First-principles data

Crystal, Symmetry, Case, Method, Calculated bandgap [eV], measured
monoclinic Ga6Al2As7Sb, Cm, -, r2SCANh, 1.36, -
orthorhombic RbCO, Fmmm, -, PBEsol, 2.28, -
monoclinic ScZrFeGe2, C2/m, -, HSE12s, 0.00, -
(11-20)-oriented rhombohedral MgHf2C surface, R3m, film 4.9 angstroms in thickness, HISS, 0.00, -
orthorhombic bismuth(III) telluride, Pnma, -, HSE06+D3, 0.97, "Bi2Te3 (tetradymite-type, R-3m): band gap = 0.13 eV (300 K)"
(100)-oriented tetragonal In4GaAs2Sb3 surface, I-4m2, film 6.7 angstroms in thickness, r2SCAN+D3(BJ), 0.23, -
orthorhombic Ti3NbCo4Cu2, Amm2, -, HSE06, 0.00, -
cubic PtZnIn, F-43m, -, HSE12s+SOC, 0.00, -
tetragonal CaPd2In7, I4/mmm, -, PBEsol, 0.00, -
chalcopyrite CdSiSb2, -, -, HSE06, 0.94, -
(001)-oriented cubic AuZn surface, P2_13, film 5.0 angstroms in thickness, PBEsol, 0.00, "bulk AuZn (CsCl type, Pm-3m): band gap = 0 eV (a metal, no gap)"
tetragonal ordered Cd0.8Zn0.2S, I-4, -, GLLB-SC, 2.45, -
orthorhombic NaMg2InSe4, Ama2, -, r2SCAN, 1.49, -
Mg3ZnO4, P4/nmm, -, r2SCAN, 3.33, -
NbPo2H, R3m, "sheet, 3 layers", MS-B86bl, 0.65, -
Sr2CaAu2, P4/mbm, -, r2SCAN, 0.00, -
(110)-oriented tetragonal V5Mo3 surface, P4/mmm, film 4.3 angstroms in thickness, HSE06, 0.00, -
L12 TaIr3, Pm-3m, "(311) surface, 7.0 Å film", HSE06, 0.00, -
monoclinic Hf2SnS4Se2, Cm, "two-dimensional crystal, 1-layer", LDA, 0.70, -
Mg2BiN, R-3m, "(11-20) surface, 8.2 Å film", r2SCAN, 0.00, -
(001)-oriented orthorhombic YScIr surface, Pnma, film 12.8 angstroms in thickness, vdW-DF3-opt2, 0.00, -
(11-20)-oriented trigonal Mg2CdZnSe4 surface, P3m1, film 6.3 angstroms in thickness, r2SCAN+D3(BJ)-ATM, 2.74, -
Sc3PdAl3Si2, P-62m, "(10-10) surface, 22.8 Å film", PBEsol, 0.00, -
triclinic Sc4Mo4B3C3, P-1, -, HSE06, 0.00, -
monoclinic In2Ga2Se3Te, Pm, "two-dimensional crystal, 1-layer", vdW-DF, 1.13, -
monoclinic ordered CaGa1.5Al0.5, Cm, -, HSE06, 0.00, -
(001)-oriented tetragonal Ba4InO surface, I4_1/a, film 13.5 angstroms in thickness, vdW-DF, 0.00, -
hexagonal Ru6GaGe, P-6m2, -, HSE06, 0.00, -
monoclinic VH4O2I2, C2/m, -, HSE06, 3.48, -
tetragonal ZnAl3, P4/mmm, -, HSE06, 0.00, -
silver nickelate, -, "(100)-oriented film, with a thickness of about 10 Å, orientation given in the ordered crystal's own axes", r2SCAN, 0.19, -
SrRuSi2, -, "(010) film, about 8 Å thick (on the ordered crystal's own axes)", HSE06, 0.00, -